DFT results

- (100) surface of β-ZrF₄ with one ZrF₄ unit added, added Zr atom (originally bonded to 6 F) carrying 1 CO, 1.54 nm² slab cell: r2SCAN+rVV10 Zr Bader charge 2.83 e, total Bader charge on the ligands 0.06 e, outward movement of the Zr atom 0.10 Å, minimum Zr-surface bond length 2.07 Å, remaining surface coordination of the Zr atom, ligands excluded 4